According to transition-state theory on rev-vdW-DF2//r2SCAN+rVV10 (no better than guessing on published processes), the initial uptake of Mo(C6H6)2 after the inhibitor (dimethylamino)trimethylsilane (100 Pa; a layer with a one-molecule gap in each cell wherever it stays) on bare TiN(100) surface versus an amorphous SiO2 surface with 4.1 OH per nm² (P_prec = 10 Pa) (remark: this method missed its lab check on sticking probabilities; first steps on ideal surfaces, not a film's selectivity; one patch of a glass that a learned potential made; the limits are for a further step that takes 1 s or no time; the slab has a lower form; this approach missed its lab check on selectivity; uptake on SiO2 is rough) has a lower-bound estimate of the decadic logarithm of the uptake-rate ratio of TiN(100) to SiO2 at 250 °C of 11.5 and an upper end of the estimated range of log10 of the TiN(100)-to-SiO2 uptake rate ratio at 250 °C of 12.7.